Computed values

Task: estimate the r²SCAN result for GaRh4Ge3 in R3, no. 146.
Answer: unscreened Drude plasma frequency ħω_p 2.94 eV, energy of the lowest plasmon mode 19.18 eV, solar-weighted absorptance of an optically thick sample 52 %, luminous transmittance T_lum for a 10 nm thin film 18 %, width of the photon-energy range with hyperbolic dispersion 0.00 eV and average interband contribution to Im(ε) in the 800–2500 nm range 19

Q: What does r²SCAN give for MoNbTa4 in C2/m, no. 12?
A: The unscreened Drude plasma frequency ħω_p is 6.95 eV, the minimum unscreened plasma energy over polarizations is 5.54 eV, the energy of the lowest plasmon mode is 14.17 eV, the negative of the ratio of the real to the imaginary part of the permittivity at 633 nm is 0.06, the solar-weighted absorptance of an optically thick sample is 34 % and the luminous transmittance T_lum for a 10 nm thin film is 27 %.

Q: What does r²SCAN give for ordered PdSn0.5Ge0.5 in Pmc21, no. 26?
A: The unscreened Drude plasma frequency ħω_p is 4.97 eV, the minimum unscreened plasma energy over polarizations is 4.08 eV, the energy of the lowest plasmon mode is 15.74 eV, the negative of the ratio of the real to the imaginary part of the permittivity at 633 nm is 0.05, the solar-weighted absorptance of an optically thick sample is 39 % and the luminous transmittance T_lum for a 10 nm thin film is 19 %.

Task: estimate the r²SCAN result for GaAu5Pd6 in Immm, no. 71.
Answer: unscreened Drude plasma frequency ħω_p 5.51 eV, negative of the ratio of the real to the imaginary part of the permittivity at 633 nm 0.48, solar-weighted absorptance of an optically thick sample 36 %, luminous transmittance T_lum for a 10 nm thin film 27 %, width of the photon-energy range with hyperbolic dispersion 0.00 eV and average interband contribution to Im(ε) in the 800–2500 nm range 31

Task: estimate the r²SCAN result for Sn6Cu3Y2 in I4mm, no. 107.
Answer: unscreened Drude plasma frequency ħω_p 4.29 eV, minimum unscreened plasma energy over polarizations 3.17 eV, energy of the lowest plasmon mode 13.59 eV, negative of the ratio of the real to the imaginary part of the permittivity at 633 nm 0.35, solar-weighted absorptance of an optically thick sample 35 % and luminous transmittance T_lum for a 10 nm thin film 22 %

Q: What does r²SCAN give for Re24Zr5 in I-43m, no. 217?
A: The unscreened Drude plasma frequency ħω_p is 1.77 eV, the solar-weighted absorptance of an optically thick sample is 39 %, the luminous transmittance T_lum for a 10 nm thin film is 11 % and the average interband contribution to Im(ε) in the 800–2500 nm range is 50.

Q: What does r²SCAN give for CuCaGe in Pnma, no. 62?
A: The unscreened Drude plasma frequency ħω_p is 2.71 eV, the minimum unscreened plasma energy over polarizations is 1.63 eV, the energy of the lowest plasmon mode is 13.73 eV, the solar-weighted absorptance of an optically thick sample is 52 %, the luminous transmittance T_lum for a 10 nm thin film is 24 % and the width of the photon-energy range with hyperbolic dispersion is 0.02 eV.

Q: What does r²SCAN give for PaPdBa2O6 in P4/mmm, no. 123?
A: The unscreened Drude plasma frequency ħω_p is 3.08 eV, the minimum unscreened plasma energy over polarizations is 0.61 eV, the energy of the lowest plasmon mode is 2.12 eV, the interband absorption onset energy is 0.49 eV, the photon-energy span of the clear window above the plasmon is 1.88 eV and the solar-weighted absorptance of an optically thick sample is 64 %.

Q: What does r2SCAN+rVV10 give for Rb3Ag2MgBr9 in P-3m1?
A: The unscreened Drude plasma frequency ħω_p is 1.35 eV, the minimum unscreened plasma energy over polarizations is 1.03 eV, the energy of the lowest plasmon mode is 1.68 eV, the photon-energy span of the clear window above the plasmon is 0.12 eV, the solar-weighted absorptance of an optically thick sample is 73 % and the luminous transmittance T_lum for a 10 nm thin film is 89 %.

Q: What does r²SCAN give for PtBaGeSi2 in I4mm, no. 107?
A: The unscreened Drude plasma frequency ħω_p is 4.52 eV, the minimum unscreened plasma energy over polarizations is 3.54 eV, the energy of the lowest plasmon mode is 13.03 eV, the solar-weighted absorptance of an optically thick sample is 43 %, the luminous transmittance T_lum for a 10 nm thin film is 31 % and the width of the photon-energy range with hyperbolic dispersion is 0.00 eV.

Q: What does r²SCAN give for Ca2MgPt7P3 in I-4m2?
A: The unscreened Drude plasma frequency ħω_p is 2.38 eV, the minimum unscreened plasma energy over polarizations is 1.29 eV, the energy of the lowest plasmon mode is 15.92 eV, the negative of the ratio of the real to the imaginary part of the permittivity at 633 nm is 0.26, the solar-weighted absorptance of an optically thick sample is 41 % and the luminous transmittance T_lum for a 10 nm thin film is 25 %.

Q: What does r²SCAN give for AlGa2Pd6 in P42/mnm, no. 136?
A: The unscreened Drude plasma frequency ħω_p is 5.28 eV, the minimum unscreened plasma energy over polarizations is 4.79 eV, the negative of the ratio of the real to the imaginary part of the permittivity at 633 nm is 0.60, the solar-weighted absorptance of an optically thick sample is 32 %, the luminous transmittance T_lum for a 10 nm thin film is 34 % and the width of the photon-energy range with hyperbolic dispersion is 0.00 eV.

Q: What does r²SCAN give for Y3Zr3Rh9Si2 in P-62m?
A: The unscreened Drude plasma frequency ħω_p is 3.15 eV, the minimum unscreened plasma energy over polarizations is 1.72 eV, the energy of the lowest plasmon mode is 12.73 eV, the negative of the ratio of the real to the imaginary part of the permittivity at 633 nm is 0.05, the solar-weighted absorptance of an optically thick sample is 44 % and the luminous transmittance T_lum for a 10 nm thin film is 27 %.

Task: estimate the r²SCAN result for Pt5GaBi in P4/mmm.
Answer: unscreened Drude plasma frequency ħω_p 2.87 eV, minimum unscreened plasma energy over polarizations 2.77 eV, energy of the lowest plasmon mode 22.44 eV, negative of the ratio of the real to the imaginary part of the permittivity at 633 nm 0.17, solar-weighted absorptance of an optically thick sample 35 % and luminous transmittance T_lum for a 10 nm thin film 14 %

Task: estimate the r²SCAN result for Sn2PdSc in P4/mmm, no. 123.
Answer: unscreened Drude plasma frequency ħω_p 5.71 eV, minimum unscreened plasma energy over polarizations 5.62 eV, energy of the lowest plasmon mode 14.09 eV, negative of the ratio of the real to the imaginary part of the permittivity at 633 nm 0.17, solar-weighted absorptance of an optically thick sample 37 % and luminous transmittance T_lum for a 10 nm thin film 21 %

Task: estimate the r²SCAN result for CaRuCu in Imma.
Answer: unscreened Drude plasma frequency ħω_p 5.02 eV, minimum unscreened plasma energy over polarizations 2.83 eV, energy of the lowest plasmon mode 11.46 eV, negative of the ratio of the real to the imaginary part of the permittivity at 633 nm 0.21, solar-weighted absorptance of an optically thick sample 39 % and luminous transmittance T_lum for a 10 nm thin film 23 %

Q: What does r²SCAN give for Nb2Mo3 in P4/mmm?
A: The unscreened Drude plasma frequency ħω_p is 7.70 eV, the minimum unscreened plasma energy over polarizations is 7.22 eV, the energy of the lowest plasmon mode is 11.05 eV, the negative of the ratio of the real to the imaginary part of the permittivity at 633 nm is 0.16, the solar-weighted absorptance of an optically thick sample is 33 % and the luminous transmittance T_lum for a 10 nm thin film is 18 %.

Q: What does r²SCAN give for Ga6Pd7Zr4 in Im-3m, no. 229?
A: The unscreened Drude plasma frequency ħω_p is 2.45 eV, the energy of the lowest plasmon mode is 14.62 eV, the solar-weighted absorptance of an optically thick sample is 44 %, the luminous transmittance T_lum for a 10 nm thin film is 27 % and the average interband contribution to Im(ε) in the 800–2500 nm range is 46.

Q: What does r²SCAN give for AlAu6Ba in P4/mmm, no. 123?
A: The unscreened Drude plasma frequency ħω_p is 5.27 eV, the negative of the ratio of the real to the imaginary part of the permittivity at 633 nm is 1.1, the solar-weighted absorptance of an optically thick sample is 30 %, the luminous transmittance T_lum for a 10 nm thin film is 41 %, the width of the photon-energy range with hyperbolic dispersion is 0.00 eV and the average interband contribution to Im(ε) in the 800–2500 nm range is 43.

Q: What does r²SCAN give for InNiSr in C2/m, no. 12?
A: The unscreened Drude plasma frequency ħω_p is 3.42 eV, the minimum unscreened plasma energy over polarizations is 1.92 eV, the energy of the lowest plasmon mode is 10.82 eV, the negative of the ratio of the real to the imaginary part of the permittivity at 633 nm is 0.38, the solar-weighted absorptance of an optically thick sample is 41 % and the luminous transmittance T_lum for a 10 nm thin film is 37 %.

Task: estimate the r²SCAN result for RhTiMg in P4/nmm, no. 129.
Answer: unscreened Drude plasma frequency ħω_p 3.27 eV, minimum unscreened plasma energy over polarizations 2.21 eV, energy of the lowest plasmon mode 10.75 eV, negative of the ratio of the real to the imaginary part of the permittivity at 633 nm 0.10, solar-weighted absorptance of an optically thick sample 41 % and luminous transmittance T_lum for a 10 nm thin film 17 %

Q: What does r²SCAN give for AgPd3S4 in P42/m?
A: The unscreened Drude plasma frequency ħω_p is 1.57 eV, the minimum unscreened plasma energy over polarizations is 1.45 eV, the energy of the lowest plasmon mode is 19.61 eV, the solar-weighted absorptance of an optically thick sample is 59 %, the luminous transmittance T_lum for a 10 nm thin film is 32 % and the width of the photon-energy range with hyperbolic dispersion is 0.00 eV.

Q: What does r²SCAN give for GaPdZr4 in I422, no. 97?
A: The unscreened Drude plasma frequency ħω_p is 2.77 eV, the minimum unscreened plasma energy over polarizations is 2.15 eV, the energy of the lowest plasmon mode is 15.95 eV, the negative of the ratio of the real to the imaginary part of the permittivity at 633 nm is 0.42, the solar-weighted absorptance of an optically thick sample is 36 % and the luminous transmittance T_lum for a 10 nm thin film is 27 %.

Q: What does r²SCAN give for IrNi2Ta in Cmcm, no. 63?
A: The unscreened Drude plasma frequency ħω_p is 2.14 eV, the minimum unscreened plasma energy over polarizations is 1.83 eV, the energy of the lowest plasmon mode is 16.71 eV, the solar-weighted absorptance of an optically thick sample is 39 %, the luminous transmittance T_lum for a 10 nm thin film is 12 % and the width of the photon-energy range with hyperbolic dispersion is 0.00 eV.

Q: What does r²SCAN give for AuRuNb2 in P4/mmm, no. 123?
A: The unscreened Drude plasma frequency ħω_p is 6.26 eV, the energy of the lowest plasmon mode is 13.01 eV, the negative of the ratio of the real to the imaginary part of the permittivity at 633 nm is 0.15, the solar-weighted absorptance of an optically thick sample is 34 %, the luminous transmittance T_lum for a 10 nm thin film is 15 % and the width of the photon-energy range with hyperbolic dispersion is 0.00 eV.

Q: What does r²SCAN give for Al5Au5La2 in Pmmm, no. 47?
A: The unscreened Drude plasma frequency ħω_p is 4.84 eV, the minimum unscreened plasma energy over polarizations is 4.66 eV, the energy of the lowest plasmon mode is 12.64 eV, the negative of the ratio of the real to the imaginary part of the permittivity at 633 nm is 0.19, the solar-weighted absorptance of an optically thick sample is 38 % and the luminous transmittance T_lum for a 10 nm thin film is 22 %.

Task: estimate the r²SCAN result for Al3Pd12Zr in P4/mmm, no. 123.
Answer: unscreened Drude plasma frequency ħω_p 3.66 eV, minimum unscreened plasma energy over polarizations 2.60 eV, solar-weighted absorptance of an optically thick sample 40 %, luminous transmittance T_lum for a 10 nm thin film 13 %, width of the photon-energy range with hyperbolic dispersion 0.00 eV and average interband contribution to Im(ε) in the 800–2500 nm range 32

Task: estimate the r²SCAN result for In4Ir2La3 in P-6, no. 174.
Answer: unscreened Drude plasma frequency ħω_p 2.77 eV, minimum unscreened plasma energy over polarizations 2.23 eV, energy of the lowest plasmon mode 12.70 eV, solar-weighted absorptance of an optically thick sample 45 %, luminous transmittance T_lum for a 10 nm thin film 21 % and width of the photon-energy range with hyperbolic dispersion 0.00 eV

Q: What does r²SCAN give for Cd4AuPdLi2 in P4/mmm, no. 123?
A: The unscreened Drude plasma frequency ħω_p is 7.78 eV, the minimum unscreened plasma energy over polarizations is 7.70 eV, the energy of the lowest plasmon mode is 8.03 eV, the negative of the ratio of the real to the imaginary part of the permittivity at 633 nm is 3.1, the solar-weighted absorptance of an optically thick sample is 20 % and the luminous transmittance T_lum for a 10 nm thin film is 53 %.

Task: estimate the r2SCAN+rVV10 result for 3R-Nb2CS2.
Answer: unscreened Drude plasma frequency ħω_p 3.97 eV, minimum unscreened plasma energy over polarizations 1.76 eV, energy of the lowest plasmon mode 21.94 eV, solar-weighted absorptance of an optically thick sample 54 %, luminous transmittance T_lum for a 10 nm thin film 42 % and width of the photon-energy range with hyperbolic dispersion 0.83 eV

Q: What does r²SCAN give for In2Pt4LaCa in P-6m2, no. 187?
A: The unscreened Drude plasma frequency ħω_p is 4.69 eV, the minimum unscreened plasma energy over polarizations is 4.18 eV, the energy of the lowest plasmon mode is 11.61 eV, the negative of the ratio of the real to the imaginary part of the permittivity at 633 nm is 0.41, the solar-weighted absorptance of an optically thick sample is 37 % and the luminous transmittance T_lum for a 10 nm thin film is 36 %.

Q: What does r²SCAN give for Sc2MoC3 in Pbam?
A: The unscreened Drude plasma frequency ħω_p is 2.67 eV, the minimum unscreened plasma energy over polarizations is 1.69 eV, the energy of the lowest plasmon mode is 19.98 eV, the solar-weighted absorptance of an optically thick sample is 51 %, the luminous transmittance T_lum for a 10 nm thin film is 35 % and the width of the photon-energy range with hyperbolic dispersion is 0.00 eV.